First-principles data

formula, space group, functional, result, observed
K₂Fe₂PdO₅, "R32, No. 155", r²SCAN, largest atomic moment 3.50 μB; magnetisation 0.00 T; lead of parallel spins over the best other order -440 meV per magnetic atom, -
Na₃MnSe₄, "I-43m, No. 217", r²SCAN, largest atomic moment 2.32 μB; magnetisation 0.00 T; lead of parallel spins over the best other order -21.8 meV per magnetic atom, -
Mn₂Co₄BeZn, "P4/mmm, No. 123", r²SCAN, largest atomic moment 3.16 μB; magnetisation 1.38 T; size of the spin polarisation at Fermi level 61 %; lead of parallel spins over the best other order 24 meV per magnetic atom, -
NaPdSn₂F₁₁, "C2/m, No. 12", r²SCAN, largest atomic moment 1.45 μB; magnetisation 0.00 T; lead of parallel spins over the best other order -12 meV per magnetic atom, -
ThNi2Pt3, Imm2, r²SCAN, largest atomic moment 0.61 μB; magnetisation 0.00 T; size of the spin polarisation at Fermi level 0.0 %; lead of parallel spins over the best other order -7 meV per magnetic atom, -
FeVO(PO₄), "P-1, No. 2", r²SCAN+U, largest atomic moment 3.50 μB; magnetisation 0.00 T; lead of parallel spins over the best other order -7 meV per magnetic atom, -
ThNi₃Pt₂, "P6/mmm, No. 191", r²SCAN, largest atomic moment 0.51 μB; magnetisation 0.14 T; size of the spin polarisation at Fermi level 30 %; lead of parallel spins over the best other order 12 meV per magnetic atom, -
LaMnAsSe, P4/nmm, r²SCAN, largest atomic moment 3.97 μB; magnetisation 0.00 T; size of the spin polarisation at Fermi level 0.0 %; lead of parallel spins over the best other order -263.5 meV per magnetic atom, -
Ag₂Mn₃O₈, "R3m, No. 160", r²SCAN+U, largest atomic moment 2.69 μB; magnetisation 0.52 T; size of the spin polarisation at Fermi level 99 %; lead of parallel spins over the best other order 39 meV per magnetic atom, -
Mn₄FePt₅, "P4/m, No. 83", r²SCAN, largest atomic moment 4.01 μB; magnetisation 0.00 T; size of the spin polarisation at Fermi level 0.0 %; lead of parallel spins over the best other order -148 meV per magnetic atom, -
CaMn₂O₄, "Ama2, No. 40", r²SCAN+rVV10, largest atomic moment 3.19 μB; magnetisation 0.00 T; lead of parallel spins over the best other order -42 meV per magnetic atom, "CaMn2O4 (orthorhombic, Pbcm): ordered moment = 3.6 μB (for Mn, 4.2 K)"
Cs₂NiPdF₆, "R-3m, No. 166", r²SCAN+U, largest atomic moment 1.74 μB; magnetisation 0.14 T; lead of parallel spins over the best other order -71 meV per magnetic atom, -
Cr2TaNbO8, P2, r²SCAN, largest atomic moment 2.41 μB; magnetisation 0.00 T; lead of parallel spins over the best other order -3.1 meV per magnetic atom, -
Mg₃MnS₄, "P-43m, No. 215", r²SCAN+rVV10, largest atomic moment 4.22 μB; magnetisation 0.00 T; lead of parallel spins over the best other order -4 meV per magnetic atom, -
Co5H, I4/m, r²SCAN, largest atomic moment 1.83 μB; magnetisation 1.86 T; size of the spin polarisation at Fermi level 66 %; lead of parallel spins over the best other order 189 meV per magnetic atom, -
Sc₂Si, "Pnma, No. 62", r²SCAN, largest atomic moment 0.49 μB; magnetisation 0.35 T; size of the spin polarisation at Fermi level 14 %; lead of parallel spins over the best other order 27 meV per magnetic atom, -
CaTcO₃, "Pm-3m, No. 221", r²SCAN, largest atomic moment 1.44 μB; magnetisation 0.00 T; lead of parallel spins over the best other order -453 meV per magnetic atom, -
U2RuSi3, P6/mmm, r²SCAN, largest atomic moment 2.31 μB; magnetisation 0.00 T; size of the spin polarisation at Fermi level 0.0 %; lead of parallel spins over the best other order -55 meV per magnetic atom, -
Cs₄CoO₄, "I-42m, No. 121", PBE, largest atomic moment 2.75 μB; magnetisation 0.00 T; lead of parallel spins over the best other order -6.2 meV per magnetic atom, -
Mn₂SiO₅, "C2/c, No. 15", r²SCAN+U, largest atomic moment 4.13 μB; magnetisation 1.12 T; lead of parallel spins over the best other order 7 meV per magnetic atom, -
K₂MnSnP, "P-42m, No. 111", r²SCAN, largest atomic moment 4.07 μB; magnetisation 0.00 T; lead of parallel spins over the best other order -358 meV per magnetic atom, -
Lu₂Co₃Rh₃B₄, "P2/m, No. 10", r²SCAN, largest atomic moment 0.62 μB; magnetisation 0.00 T; size of the spin polarisation at Fermi level 0.0 %, -
RbGd₂F₇, "P4/mbm, No. 127", PBE, largest atomic moment 6.79 μB; magnetisation 0.00 T; lead of parallel spins over the best other order -1 meV per magnetic atom, -
CsF2, I4/mmm, r²SCAN, largest atomic moment 0.48 μB; magnetisation 0.00 T; lead of parallel spins over the best other order -1 meV per magnetic atom, -